First-principles data

Formula	System	Method	Remark	Total energy relative to the wurtzite structure [meV per formula unit]
ZnS, layered hexagonal, buckling suppressed by constraint, Cd dopant on 41.7% of cation sites	stress-free, one quasi-random Zn28Cd20S48 cell	DFT (r2SCAN)	not checked against measurements	278.0
rock salt AlN with Ga on 12.5% of the cation sites and Y on 12.5% of the cation sites	stress-free, one quasi-random Al36Ga6Y6N48 cell	DFT-LDA	the same calculation in r2SCAN+rVV10 missed its lab check	293.6